Within DFT-PBE, trigonal Mg₂SSe (11-20) (P3m1) (8.3 Å thick film) is found to have a surface energy of 0.45 J/m2.
In experiments on MgO (Fm-3m), the mean surface energy is 1.04 J/m² (powder, smoke particles, heat of solution). The (110) surface of cubic MgO (magnesium oxide) (Fm-3m) (7.5 Å thick film) was studied in LDA (VWN) (remark: doubtful: it includes the strain energy of another functional's geometry), where its surface energy equals 2.48 J/m2.
Within DFT-PBEsol, orthorhombic CoFeMn (100) (Fmm2) (5.5 Å thick film) (remark: doubtful) is found to have a surface energy of 2.73 J/m2.
trigonal Hg₂MgS₂Se (11-20) (P3m1) (6.3 Å thick film) was studied in DFT-PBE (remark: doubtful: it includes the strain energy of another functional's geometry), where its surface energy equals 0.34 J/m2.
Within DFT-r2SCAN, the (111) surface of Rh (Fm-3m) (6.5 Å film) (remark: doubtful: it includes the strain energy of another functional's geometry) is found to have a surface energy of 2.14 J/m2.
Within PET-OMAD-S (machine-learned potential), alpha-vanadium pentoxide (010) (Pmmn) (11.5 Å thick film) is found to have a surface energy of 0.68 J/m2.
hexagonal HgS₂Zn (10-10) (P6₃mc) (10.2 Å thick film) was studied in PET-OMat-S (machine-learned potential), where its surface energy equals 0.26 J/m2.
The (110) surface of WGeSi (I4mm) (4.6 Å film) was studied in PET-OMat-S (machine-learned potential), where its surface energy equals 1.71 J/m2.
Within DFT-PBEsol, the (11-20) surface of In4NPAs2 (R3m) (10.2 Å film) is found to have a surface energy of 0.39 J/m2.
In the lab, NbC (Fm-3m) shows a mean surface energy of 2.35 J/m². Within DFT-r2SCAN, the (11-20) surface of hexagonal NbC (niobium carbide) (P6₃/mmc) (4.7 Å thick film) (remark: doubtful: it includes the strain energy of another functional's geometry) is found to have a surface energy of 3.22 J/m2.
Within rSCAN, rhombohedral GaInO₃ (0001) (R-3) (18.8 Å thick film) (remark: doubtful: it includes the strain energy of another functional's geometry) is found to have a surface energy of 1.35 J/m2.
Within PET-OMAD-S (machine-learned potential), rhombohedral C₂HfTa (10-10) (R-3m) (3.7 Å thick film) is found to have a surface energy of 3.13 J/m2.
Within optB88-vdW, MnP-type palladium monogermanide (010) (Pnma) (3.6 Å thick film) (remark: doubtful: it includes the strain energy of another functional's geometry) is found to have a surface energy of 1.01 J/m2.
In the lab, ZrO2 (monoclinic, P21/c) shows a mean surface energy of 1.9 J/m² (surface enthalpy, derived from experimental data). Within rigid-ion Morse (force field), the (100) surface of ZrO2 (C2/m) (12.6 Å film) is found to have a surface energy of 1.48 J/m2.
Within DFT-r2SCAN, orthorhombic CoGePtSi (010) (Pmc2₁) (6.0 Å thick film) is found to have a surface energy of 1.92 J/m2.
FeB-type hafnium monosilicide (100) (Pnma) (3.4 Å thick film) was studied in DFT-r2SCAN (remark: doubtful: it includes the strain energy of another functional's geometry), where its surface energy equals 2.53 J/m2.
orthorhombic MnNbP (010) (Pnma) (5.4 Å thick film) was studied in DFT-PBEsol, where its surface energy equals 2.93 J/m2.
The (10-10) surface of wurtzite GaSb (P63mc) (14.9 Å film) was studied in DFT-r2SCAN, where its surface energy equals 0.48 J/m2.
Within PET-MAD-S 1.6 (machine-learned potential), trigonal CMoW (11-20) (P3m1) (7.6 Å thick film) is found to have a surface energy of 3.40 J/m2.
wurtzite cadmium telluride (11-20) (9.3 Å thick film) was studied in PET-OMat-S (machine-learned potential), where its surface energy equals 0.16 J/m2.
zinc-blende cadmium selenide (110) (4.4 Å thick film) was studied in DFT-PBE, where its surface energy equals 0.22 J/m2.
The (111) surface of awaruite (FeNi₃) (8.1 Å thick film) was studied in SevenNet-l3i5 (machine-learned potential), where its surface energy equals 1.87 J/m2.
Within CHGNet 0.3.0 (machine-learned potential), trigonal Al₃As₂Sb (11-20) (P3m1) (8.3 Å thick film) is found to have a surface energy of 0.36 J/m2.
monoclinic Pb₅Se₄Te (100) (C2/m) (12.6 Å thick film) was studied in optB86b-vdW (remark: doubtful: it includes the strain energy of another functional's geometry), where its surface energy equals 0.58 J/m2.
C49 titanium disilicide (001) (3.6 Å thick film) was studied in DFT (LDA), where its surface energy equals 2.07 J/m2.
The (001) surface of orthorhombic Fe₂N (diiron nitride) (Pbcn) (7.1 Å thick film) was studied in DFT-PBE, where its surface energy equals 1.58 J/m2.
Within PBE+D4, trigonal AsGaInSb (11-20) (P3m1) (4.4 Å thick film) (remark: doubtful: it includes the strain energy of another functional's geometry) is found to have a surface energy of 0.53 J/m2.
Within r²SCAN+SOC, the (10-10) surface of hexagonal ZrS (zirconium monosulfide) (P6₃/mmc) (11.6 Å thick film) (remark: doubtful: it includes the strain energy of another functional's geometry) is found to have a surface energy of 1.18 J/m2.
Within PET-OMAD-S (machine-learned potential), orthorhombic Si₂WZr (010) (Pmc2₁) (5.0 Å thick film) is found to have a surface energy of 2.12 J/m2.
Within DFT-PBEsol, trigonal GeNi₂Pt₂Si (11-20) (P3m1) (3.9 Å thick film) is found to have a surface energy of 1.77 J/m2.
monoclinic MoNb₂W₂ (100) (C2/m) (13.2 Å thick film) was studied in DFT-PBE, where its surface energy equals 3.32 J/m2.
Within DFT-PBE, the (100) surface of CaCdF4 (Pmmn) (5.8 Å film) is found to have a surface energy of 0.57 J/m2.